Calculated properties

At the AK13 level, BaSrScSbO6 in R3 (on the lattice of BaSrScBiO6) shows an electron effective mass of 0.58 electron masses.
At the GGA-PBEsol level, monoclinic potassium silver gold arsenide (K₃Ag₂AuAs₂) in P2₁/m shows an electron effective mass of 0.22 electron masses.
At the AK13 level, monoclinic bismuth tungsten oxide (Bi₂WO₆) in C2/m (-4.5% axial strain along [010] at fixed cross-section) shows an electron effective mass of 1.50 electron masses.
At the GAM level, CaLu2ZrO6 in R3 shows an electron effective mass of 0.60 electron masses.